First-principles data

RhCu<sub>2</sub>Ag in P2/m; LDA (remark: doubtful: it includes the strain energy of another functional's geometry); mixing enthalpy with respect to Cmmm RhCu<sub>3</sub> and Cmmm RhAg<sub>3</sub>: 81.86 meV/atom
RhCuAg2 in Cmmm; LDA (remark: doubtful: it includes the strain energy of another functional's geometry); mixing enthalpy with respect to Cmmm RhCu<sub>3</sub> and Cmmm RhAg<sub>3</sub>: 74.66 meV/atom